Calculated properties

HSE03 predicts that Ag₇Al₈Ni [Pm3̄m, cubic] (remark: doubtful: the cell and its end members may not have kept one structure) has an energy relative to the composition-weighted average of NiAl and AgAl in their Pm3̄m forms of 10.07 meV per atom.